At the MACE-MPA-0 (machine-learned potential) level, PbGeO4 (space group Pnc2) shows a transverse wave speed cT in a polycrystalline solid of 1.734 km s⁻¹ and a Debye temperature from elastic constants of 254.8 K. According to HSE06, Fe2C (space group Pbcm) has a N(E) within ~0.4 eV of EF of 0.334 states/eV per atom, a spin polarization near the Fermi level of -19.42 % and a maximum local spin moment of 2.901 μ_B.